## Ag in Fm-3m, substitutional In solute on the Ag site at a coherent (111) twin boundary
r²SCAN (VASP) results
remark: this method missed its lab check
change in the fault energy per 1% of sites (estimated for a dilute random solution): -0.6 mJ/m²